First-principles data

CoFr2SiO4 (No. 36) by r2SCAN+U shifted to the HSE06 gap -> refractive index at 589 nm (along a) 1.79, refractive index at 589 nm (along b) 1.78, refractive index at 589 nm (along c) 1.79
RaTeO3 (No. 11) by r2SCAN shifted to the HSE06 gap -> refractive index at 589 nm (at 12° from c) 1.87, refractive index at 589 nm (along b) 1.99, refractive index at 589 nm (at 28° from a) 2.01
Ce3MnGaS7 (P63) by r2SCAN shifted to the HSE06 gap -> refractive index at 589 nm (across c) 2.48, refractive index at 589 nm (along c) 2.47
cesium uranium chloride CsUCl4 (No. 15) by r2SCAN+U shifted to the HSE06 gap -> refractive index at 589 nm (along c) 0.89, refractive index at 589 nm (perpendicular to the bc plane) 1.77, refractive index at 589 nm (along b) 1.79
Na2Mg3(SO4)3(OH)2·4H2O (Cmc21) by r2SCAN shifted to the HSE06 gap -> refractive index at 589 nm (along a) 1.51, refractive index at 589 nm (along b) 1.52, refractive index at 589 nm (along c) 1.52
C6H10Ag2I2N2S2 (No. 2) by r2SCAN+rVV10 shifted to the HSE06 gap -> refractive index at 589 nm (at 39° from c) 2.00, refractive index at 589 nm (at 20° from a) 2.19, refractive index at 589 nm (at 53° from c) 2.55
K2CuF4 (Cmce) by r2SCAN shifted to the HSE06 gap -> refractive index at 589 nm (along a) 1.44, refractive index at 589 nm (along b) 1.55, refractive index at 589 nm (along c) 1.55
CuC6N2H4SCl (No. 46) by r2SCAN+rVV10 shifted to the HSE06 gap -> refractive index at 589 nm (along a) 2.69, refractive index at 589 nm (along b) 1.93, refractive index at 589 nm (along c) 2.32
RuCa2SbO6 (No. 14) by r2SCAN shifted to the HSE06 gap -> refractive index at 589 nm (perpendicular to the bc plane) 2.41, refractive index at 589 nm (along c) 2.57, refractive index at 589 nm (along b) 2.58
C4H4Cl6Ga2N2 (No. 14) by r2SCAN+rVV10 shifted to the HSE06 gap -> refractive index at 589 nm (nearly perpendicular to the bc plane) 1.67, refractive index at 589 nm (at 5° from c) 1.76, refractive index at 589 nm (along b) 1.77
TlPb2LaSe4 (P2/m) by r2SCAN+rVV10 shifted to the HSE06 gap -> refractive index at 589 nm (nearly perpendicular to the bc plane) 3.91, refractive index at 589 nm (along b) 3.94, refractive index at 589 nm (at 4° from c) 3.99
MgBr2 (R-3m) by r2SCAN+rVV10 shifted to the HSE06 gap -> refractive index at 589 nm (across c) 1.88, refractive index at 589 nm (along c) 1.85